First-principles data

1. Al2 As1 B1 P2 [I4̄m2], under uniaxial strain of +2% in the [100] direction, other dimensions fixed: M08-SO calculated smallest direct gap 3.748 eV
2. Al1 Cr2 Mn3 [P4/mmm], at a pressure of 10 GPa: HSE06 density of states within about 0.2 eV of the Fermi level 0.224 states/eV per atom
3. As1 Bi1 Sb2 Sn2 Zn2 [C2]: vdW-DF3-opt2 volume 30.9 Å³/atom
4. Cd1 Hg2 In3 S3 Sb3 [Cm]: LDA (remark: doubtful: it includes the strain energy of another functional's geometry) formation energy -0.20 eV/atom
5. Al2 Ti1 [P2₁/m], constrained to the NiAl₂ lattice: PBEsol calculated band gap 0.00 eV
6. ordered HgSe₀.₈Te₀.₂ [R3m], under uniaxial strain of +2.4% in the [0001] direction, other dimensions fixed: PBEsol lowest optical phonon at the zone centre (negative if imaginary) 17.38 cm⁻¹
7. B1 O2 S1 Y1 [Cmc2₁]: AM05 formation energy -2.63 eV/atom
8. C4 Hf1 Nb3 Ta4 [P1]: HSE06 formation energy -0.73 eV/atom
9. CaAg2SiSe4 [I-42m]: HSE06 calculated smallest direct gap 1.544 eV
10. Ag2SnPbBr6 [Cm], -1% biaxial strain in the (001) plane: B1WC calculated smallest direct gap 3.612 eV
11. C₅H₃ClN₂O₂ [P1]: r2SCAN+rVV10 calculated band gap 2.77 eV
12. C2 Sc1 [P6/mmm], constrained to the ScB₂ lattice: HSE03 calculated band gap 0.00 eV
13. Cr1 Hf4 W1 [P4/mmm]: HSE06 lowest optical phonon at the zone centre (negative if imaginary) 54.04 cm⁻¹
14. A15 V3Ir [Pm-3n], +1.5% shear strain between [001] and [110]: HSE06 density of states within about 0.2 eV of the Fermi level 0.343 states/eV per atom, energy relative to the unstrained cell 1.195 meV/atom, shear stress 1.894 GPa
15. Li2 O3 Pt1 [C2/m], +0.75% [100] uniaxial strain: r2SCAN (remark: without LO-TO splitting) highest zone-center phonon frequency 605 cm-1
16. Pd1 Zn2 Zr1 [Imm2]: N12 density of states within about 0.4 eV of the Fermi level 0.451 states/eV per atom
17. ZnGa4As4S [R3m]: PBEsol hole mass (harmonic mean over directions) 0.105 m_e
18. C6 Si5 Sn1 [P31m]: PET-MAD-S 1.6 (machine-learned potential) shear modulus (Hill average) 157.8 GPa, Young's modulus (Hill average) 374.1 GPa, elastic constant C11 434.2 GPa, elastic constant C12 106.7 GPa, elastic constant C13 58.50 GPa, elastic constant C33 469.4 GPa
19. ordered K₀.₅Na₀.₅Mg₀.₅Zn₀.₅P [Pmm2]: HSE06 volume 22.3 Å³/atom
20. cubic Zr₃N₄, (110) in-plane biaxial strain of +1%: PBEsol energy relative to the unstrained cell 3.075 meV/atom, mean in-plane stress, positive in tension 4.452 GPa
21. Co2 Si2 Y1 [I4/mmm]: r2SCAN density of states within about 0.2 eV of the Fermi level 0.456 states/eV per atom, Drude plasma energy (mean over directions) 4.072 eV, Drude plasma energy (in the basal plane) 3.432 eV, Drude plasma energy (along c) 5.117 eV, resistivity times mean free path, ρλ (mean over directions) 14.97 10⁻¹⁶ Ω m², resistivity times mean free path, ρλ (in the basal plane) 18.38 10⁻¹⁶ Ω m²
22. Mg2 Sc1 Sn1 [P4/mmm]: PBEsol resistivity times mean free path, ρλ (mean over directions) 16.61 10⁻¹⁶ Ω m², resistivity times mean free path, ρλ (in the basal plane) 15.94 10⁻¹⁶ Ω m², resistivity times mean free path, ρλ (along c) 18.14 10⁻¹⁶ Ω m², Poisson's ratio (Hill average) 0.202, longitudinal speed of sound in a polycrystal 5.380 km/s, transverse speed of sound in a polycrystal 3.287 km/s
23. α-CO [P2₁3], at a pressure of 1.5 GPa: r2SCAN+D3(BJ)-ATM volume 16.9 Å³/atom
24. Nb2 Re1 S8 Zr1 [P3m1]: vdW-DF-cx net magnetic moment 0.00 μB/atom
25. Bi2 Ca2 O7 [P1̄]: PBEsol mean electron effective mass 0.29 m_e
26. Ag1 Hf1 Zr1 [P4/nmm]: MACE-MPA-0 (machine-learned potential) (remark: without LO-TO splitting) highest zone-center phonon frequency 149 cm-1
27. As1 Cu4 [I4/m], -2.4% [110] uniaxial strain: PBEsol lowest optical phonon at the zone centre (negative if imaginary) 116.5 cm⁻¹
28. ordered Zr₀.₅Ti₀.₅AgCuIn [P4̄m2], constrained to the ZrTiPd₂Cu₂In₂ lattice: AM05 calculated band gap 0.00 eV
29. Ge2 Ir1 Sr1 [R3̄m], (0001) in-plane biaxial strain of +0.75%: PBEsol density of states within about 0.2 eV of the Fermi level 0.623 states/eV per atom, mean Fermi velocity 4.084 10⁵ m/s, energy relative to the unstrained cell 1.545 meV/atom, mean in-plane stress, positive in tension 1.633 GPa
30. ordered Fe₂Ga₂Si₀.₅Ge₀.₅ [C2/m]: SevenNet-0 (machine-learned potential) (remark: not the ground state) transverse speed of sound in a polycrystal 1.904 km/s, elastic Debye temperature 266.3 K
31. TiNbRu3Ga [Amm2], -3% uniaxial strain along [001]: PET-OMat-S (machine-learned potential) volume 14.7 Å³/atom
32. S5 Se1 Ti3 [Cm]: HSE06+D3(BJ) formation energy -1.54 eV/atom